ZnMg₂O₃ in P-3m1, Cd_Zn center, 1/6 substitution by PBEsol -> ΔE_sub 1.07 eV
KMo2AgC2 in P-6m2, Cu substituting for Ag, 1 in 4 by MACE-MPA-0 (machine-learned potential) -> ΔE_sub 0.32 eV
Zn₂CdO₃ in P2₁, Ga_Zn center (site 2 of 2), 1/8 substitution by PBEsol (remark: doubtful: it relaxed to a cell whose proportions differ from the given one's by over 8%) -> ΔE_sub -0.81 eV
ordered Sn₀.₂₅Si₀.₇₅O₂ in Immm, In_Sn center, 1/4 substitution by WC (remark: doubtful: it includes the strain energy of another functional's geometry) -> ΔE_sub 1.94 eV
ordered In₀.₈₇₅Ga₀.₁₂₅As in Pmm2, Se_As center (site 5 of 6), 1/16 substitution by PBEsol (remark: doubtful) -> ΔE_sub -0.06 eV
PbSnSeTe in R3m, I substituting for Te, 1 in 7 by PET-OMat-S (machine-learned potential) -> ΔE_sub -0.09 eV
LiPd₃ in Pm-3m, In_Li center, 1/8 substitution by PBE -> ΔE_sub -0.47 eV
PtIr₃ in Cmmm, Ag_Pt center, 1/8 substitution by PBE -> ΔE_sub 1.08 eV